Simulation summary

a-In–Ga–Zn–O with cation ratio In:Ga:Zn = 1:1:2, O atom (bonded to 1 In, 1 Ga and 1 Zn; to 1 In, 1 Ga and 2 Zn without the defect; 3.14 Å from the defect) at interstitial H (charge +1; as a hydroxyl; nearest metals Zn at 2.2 Å, Zn at 2.5 Å, Zn at 2.5 Å, In at 2.7 Å and Zn at 3.1 Å)
functional: HSE06 on r2SCAN geometries
remark: such values missed their lab check; a learned potential made the glass
¹⁷O quadrupole coupling constant (C_Q): 4.18 MHz

free-standing (0001) film of 6 cation layers cut from hexagonal (P-3m1) La2O3, 3.9 x 3.9 x 6.1 Å reference cell for hkl, uncovered surfaces
functional: LDA on r2SCAN+rVV10 geometries
remark: not checked against measurements
surface energy (mean of both faces): 1.0 J m⁻²
energy relative to the bulk hexagonal (P-3m1) phase: 267.5 meV per cation
absolute value of the vacuum-level discontinuity across the film: 0.00 eV

amorphous InGaZnO4 cooled from the melt at 270 K/ps, O atom (bonded to 1 In and 2 Ga; 2.93 Å from the defect) at interstitial H (charge -1; as H on metal; nearest metals In at 1.7 Å, Zn at 3.0 Å, Ga at 3.2 Å, Zn at 3.4 Å and Zn at 3.5 Å)
functional: r2SCAN
remark: not checked against measurements; a learned potential made the glass; usually not the lowest form at this charge; without the cell's charged background, about 0.2 eV higher per unit of positive charge; with the core hole its sign may differ
initial-state oxygen 1s core-electron binding energy minus its mean value in the film without defects: 0.00 eV
defect-induced initial-state shift in the O 1s binding energy of the same atom: -0.35 eV

rupture of the Hf–N linkage of Hf(OH)3-NHHf(OH)3, a molecular model of the oxidised hafnium nitride surface, by the F⁻ anion in aqueous medium, 3 additional explicit waters, etchant concentration 1 mol/L, via initial coordination of the entering group to the metal
functional: ωB97M-V/SMD//B3LYP-D4
remark: this method missed its lab check; includes the metal's uptake of water; the metal may hold too few waters; forms with a further bridge, which can be much lower, were left out
ΔG(separated reactants → reactant complex) at 25 °C: -133.8 kJ/mol
relative Gibbs energy of TS1 (Hf-F bond forming and H transfer, 25 °C, separated reactants taken as zero): -125.9 kJ/mol
Gibbs free energy of the intermediate (bond intact, new non-water ligand on the metal) relative to the separated reactants at 25 °C: -198.4 kJ/mol
ΔG_TS2 relative to the free reactants (Hf-N breaking, T = 25 °C): -111.5 kJ/mol
G(product complex) − G(separated reactants) at 25 °C: -221.7 kJ/mol

a free-standing (100) film of 6 cation layers cut from antipolar orthorhombic (Pbca) Hf0.5Zr0.5O2, indexed on a 10.0 × 5.2 × 5.1 Å cell, Hf and Zr in alternate planes, at +1.5% biaxial strain, bare
functional: one-shot HSE06 on r2SCAN+rVV10 orbitals and geometries
remark: this method missed its lab check; the k-mesh can miss a band edge
ionisation potential from the bulk valence band maximum averaged over the two faces: 8.69 eV

V_O with added S near the a-Al2O3/a-InGaZnO4 interface, 1.2 Å from interface 1 on the amorphous Al2O3 side
functional: HSE06
remark: one site in one model; includes a wider rearrangement of the stack; a lower structure may be missing; not checked against measurements
energy gain on capture of a free S atom (positive if bound) without change of the charge state +2: 0.01 eV
binding energy of S relative to a free S atom (positive if bound), Fermi level at the VBM of amorphous InGaZnO4: 0.01 eV
binding energy of S relative to a free S atom (positive if bound), Fermi level at midgap of amorphous InGaZnO4: 0.28 eV
energy released on binding a free S atom, with the Fermi level at the conduction-band minimum of amorphous InGaZnO4: 2.90 eV

bare θ-TaN(0001), ending in Ta, surface N atom (bonded to 6 Ta; 1.5 Å below the surface's top heavy atom; one of 12 alike)
functional: r2SCAN ΔSCF on r2SCAN+rVV10 geometries
remark: its lab check passed, but had no case like this
nitrogen 1s electron binding energy below the Fermi level after calibration against a single experimental peak: 397.59 eV
N 1s CLS relative to the substrate component: -0.31 eV
N 1s XPS shift due to initial-state effects, measured from the substrate's own peak: -0.10 eV
final-state component of the N 1s CLS (referenced to the substrate line): -0.21 eV

zinc-blende boron phosphide (F-43m), phosphorus-site tin (Sn_P)
functional: r2SCAN with HSE06 band edges
remark: a further charge may be stable; this method missed its lab check
highest stable charge state: 0.00 e
minimum stable charge state: -1 e

Ni(CO)4 on clean NiSi(010) (Pnma setting, b the shortest axis), intact molecule, surface coverage 0.89 nm^-2
functional: r2SCAN+rVV10
remark: partly dissociated, with a bond stretched by over 18%; the thin slab distorts; the surface is metastable, as it has a lower form; at best metastable, as a reacted form is lower in r2SCAN+rVV10
slab deformation energy: 0.69 eV
E(adsorbate in adsorbed geometry) − E(relaxed free adsorbate): 1.96 eV
interaction energy (E_int) of the distorted fragments, adsorbate and surface: -4.42 eV
nonlocal dispersion contribution to the adsorption energy: -0.55 eV

baddeleyite-type hafnium dioxide, hafnium-site lanthanum (La_Hf), charge +2, spin 3/2, about C1 symmetry, nucleus: Hf with 7 O at 2.05 to 2.18 Å, 7.05 Å from the atom with the most spin
functional: HSE06
remark: a lower, rearranged state exists
Voronoi spin population of the atom: -0.024 electrons
PAW-sphere s spin population of the atom: -0.001 electrons
integrated p spin density inside the atomic PAW sphere: -0.001 electrons
d-orbital spin population in the atom's PAW sphere: -0.024 electrons

wurtzite cadmium(II) sulfide, nickel in an interstitial position (Ni_i)
functional: r2SCAN+rVV10 with HSE06 band edges
remark: a lower state may be missing
ZPL (h⁺ capture at q = 0): 1.79 eV
E_rel (h⁺ capture at q = 0): 0.71 eV
FWHM at room temperature of the luminescence from hole capture by a centre of charge 0: 0.46 eV

C on the O site near the a-SiO2/a-InGaZnO4 heterointerface (interface model 2), 4.0 Å from interface 1 on the amorphous InGaZnO4 side
functional: TASK
remark: one site in one model; one charge is only metastable; includes a wider rearrangement of the stack; an unsure charge correction; the same calculation in HSE06 missed its lab check
thermodynamic transition level ε(+4/+3) relative to the valence band maximum of amorphous InGaZnO4: 4.11 eV

RuCp2 adsorbed on α-quartz SiO2(0001) with 9.7 geminal silanols per nm², intact molecule, surface coverage 0.70 nm^-2
functional: RPBE-D3//r2SCAN+rVV10
remark: the same calculation in r2SCAN+rVV10 missed its lab check
adsorption energy E_ads (negative = exothermic): -0.49 eV

reaction MoCp(CO)2(NO)* → Mo(cyclo[CCHCHCHCH])(CO)2(NO)* + H* on Mo(110)
functional: harmonic transition-state theory on RPBE//rev-vdW-DF2
remark: a ligand is bound by another atom than usual; it probably has a faster way to split
log10(k_rev/s⁻¹) at 300 °C, per site at unit coverages: -4.7

Langmuir–Hinshelwood step cyclo[C(O)CH2CHCHCHCHCH2CH](a) + O(a) → cyclo[C(O)CH2CHCHCHCHCHCH](a) + OH(a) over Cu(111)
functional: harmonic transition-state theory on RPBE//rev-vdW-DF2
log10 of the site-normalized forward rate constant in s⁻¹ at unit coverages, 200 °C: 9.5
log10 of the site-normalized forward rate constant in s⁻¹ at unit coverages, 300 °C: 10.1
log10 of the site-normalized forward rate constant in s⁻¹ at unit coverages, 400 °C: 10.5
log10(k_rev/s⁻¹) at 300 °C, per site at unit coverages: 5.7

SrTiO3 perovskite with 1 W on Ti sites and 1 strontium vacancy per 8 f.u., lowest arrangement found, stress-free, space group R3, pseudocubic axes a ≤ b ≤ c, single domain at 0 K and fixed strain
functional: PBEsol
remark: the same calculation in r2SCAN+rVV10 missed its lab check; seems to include a switch that may be irreversible; the cell is polar, so this may be a frozen ferroelectric's response; omits the quantum motion that keeps real SrTiO3 non-polar
ΔD/(ε0 ΔE) along c between E = ±1 MV/cm: 227
dielectric polarization induced by a c-axis bias of 1 MV/cm of the stiffer polarity: 8.05 μC/cm2
Wst at 1 MV/cm (along c, stiffer sense): 3.69 J/cm³
P_ind (1 MV/cm, c axis, softer polarity): 32.03 μC/cm2
dielectric energy storage density at 1 MV/cm along the more polarizable of the +c and −c directions: 14.29 J/cm³